Simulation summary

Compound  Space group  Method  K0 [GPa]
titanium gallium silicide (Ti4GaSi)  I422, #97  MACE-MPA-0 (machine-learned potential)  143
lanthanum ruthenium zinc boride (LaRuZnB2)  I-4m2, #119  PBEsol  123
IrPtCuGa intermetallic  F-43m, #216  HSE06  230
SrHOI  P63mc  LDA  40
In6N2P2SbAs  P1  PET-MAD-S 1.6 (machine-learned potential)  74
AlTlCu2SeS3  P1, #1  PBEsol  73
Ti2ZnGe  I4/mmm  PBEsol  133
CdSiF6  R-3, #148  HSE03  19
scandium niobium oxide (Sc2Nb2O7)  C2/m, #12  PET-OMat-S (machine-learned potential)  125
barium ruthenium lead oxide (BaRuPb2O6)  R-3, #148  PBEsol  77
Hf4C2AsSe  P-6m2, #187  PET-MAD-S 1.6 (machine-learned potential)  159
Y2RhGa3 intermetallic  Cm, #8  PET-OMAD-S (machine-learned potential)  89
CsIBr2  R-3m, #166  PBEsol  10
TaTi2Mo5 intermetallic  I4/mmm, #139  PET-OMAD-S (machine-learned potential)  194
beryllium zinc cadmium telluride (Be2ZnCd3Te6)  P1, #1  HISS  50
Mo4Rh3Pt  Cmm2  PBEsol  299